Calculated properties

Crystal, System, Theory, Remark, Electronic energy of the singlet relative to the triplet [eV]
gaseous TiI⁻, "triplet, anion of: titanium monoiodide", B2GP-PLYP-D3(BJ)//ωB97X-D3(BJ), "the singlet is spin-contaminated, so the true gap is probably about twice this", 0.54
gaseous IrO4⁻, "triplet, anion of: iridium tetroxide", B2GP-PLYP-D3(BJ)//ωB97X-D3(BJ), "the singlet is spin-contaminated, so the true gap is probably about twice this", 0.15
gaseous IrF3, name: iridium trifluoride, r²SCAN-D4//ωB97X-D3(BJ), "the singlet is spin-contaminated, so the true gap is probably about twice this", 0.35
gaseous MoCl3(NEtMe), name: trichloro(ethylmethylamido)molybdenum, PBE0-D3(BJ)//ωB97X-D3(BJ), "the singlet is spin-contaminated, so the true gap is probably about twice this", 0.30
gaseous Ir(CO)(NH3)⁺, "triplet, cation of: ammine(carbonyl)iridium", ωB97M-V//ωB97X-D3(BJ), "the singlet is spin-contaminated, so the true gap is probably about twice this", 0.22
gaseous Ru(O)H⁻, "triplet, anion of: hydridooxoruthenium", B2GP-PLYP-D3(BJ)//ωB97X-D3(BJ), "the singlet is spin-contaminated, so the true gap is probably about twice this; a ground state's spin is unsure; spin-contaminated", 0.09
gaseous MoOF2, name: difluorooxomolybdenum, ωB97M-V//ωB97X-D3(BJ), "the singlet is spin-contaminated, so the true gap is probably about twice this", 0.26
gaseous TiCl⁻, "triplet, anion of: titanium monochloride", PBE0-D3(BJ)//ωB97X-D3(BJ), "the singlet is spin-contaminated, so the true gap is probably about twice this", 0.47
gaseous CuF(dmap)⁺, "triplet, cation of: (1-dimethylamino-2-propoxo)fluorocopper", PBE0-D3(BJ)//ωB97X-D3(BJ), "the singlet is spin-contaminated, so the true gap is probably about twice this; a ground state's spin is unsure; the ion is at best metastable", 0.06
gaseous NFCl⁻, "triplet, in loosely held pieces, anion of: chlorofluoronitrogen", r²SCAN-D4//ωB97X-D3(BJ), a ground state's spin is unsure, 0.33
gaseous V(NMe2)3, name: tris(dimethylamido)vanadium, PBE0-D3(BJ)//ωB97X-D3(BJ), "the singlet is spin-contaminated, so the true gap is probably about twice this", 0.44
gaseous IrI, name: iridium monoiodide, ωB97M-V//ωB97X-D3(BJ), "the singlet is spin-contaminated, so the true gap is probably about twice this", 0.36
gaseous Se(SiH3)⁺, "triplet, cation of: (silyl)selenium", r²SCAN-D4//ωB97X-D3(BJ), "the singlet is spin-contaminated, so the true gap is probably about twice this", 0.35
gaseous RuI(CO)⁻, "triplet, anion of: carbonyliodoruthenium", ωB97M-V//ωB97X-D3(BJ), "the singlet is spin-contaminated, so the true gap is probably about twice this", 0.31
gaseous Ta(NH2), name: amidotantalum, PBE0-D3(BJ)//ωB97X-D3(BJ), "the singlet is spin-contaminated, so the true gap is probably about twice this", 0.33
gaseous IrCl(NH2)⁺, "triplet, cation of: amidochloroiridium", PBE0-D3(BJ)//ωB97X-D3(BJ), "the singlet is spin-contaminated, so the true gap is probably about twice this", 0.21